First-principles data

optB88-vdW predicts that Ta2Te2Se (Pm) (remark: doubtful: it includes the strain energy of another functional's geometry) has a mixing enthalpy with respect to P21/m Ta2Se3 and P21/m Ta2Te3 of 15.74 meV/atom.

PBEsol predicts that Ta2TeSe2 (Pm) (remark: doubtful: the cells may differ in a second way, such as a distortion that only some of them made, so their differences needn't come from the stated change) has a mixing enthalpy with respect to P21/m Ta2Se3 and P21/m Ta2Te3 of 2.877 meV/atom.